Calculated properties

Task: estimate the r²SCAN result for V₃C₂ [R-3c, #167].
Answer: average Bader charge of V 1.24 e and average Bader charge of C -1.86 e

Task: estimate the r2SCAN+rVV10 result for C₂₀H₁₂N₂O₈ [P-1, #2].
Answer: effective mass of holes at 13° to the ab-plane normal 7.3 mₑ and effective hole mass 11° away from the [1−10] direction 21 mₑ

Q: What does r²SCAN give for ZrCo₅Ga₇ [Imm2, #44]?
A: The volume scaling exponent of the magnetic moment is 1.54 and the B is 141 GPa.

Q: What does r²SCAN give for Zr2AlN [P63/mmc]?
A: The average Bader charge of Zr is 1.46 e, the average Bader charge of Al is -0.97 e and the average Bader charge of N is -1.95 e.